Within LAK on r2SCAN geometries, an O atom (bonded to 2 In and 2 Zn; 2.57 Å from the defect) at interstitial H (charge -1; as H on metal; nearest metals Zn at 1.7 Å, In at 1.8 Å, Ga at 2.5 Å, Zn at 3.3 Å and Zn at 3.3 Å) in a-InGaZnO4 obtained at a quenching rate of 270 K ps⁻¹ (remark: such values missed their lab check; a learned potential made the glass; usually not the lowest form at this charge) is found to have a quadrupole coupling C_Q of ¹⁷O of -1.28 MHz.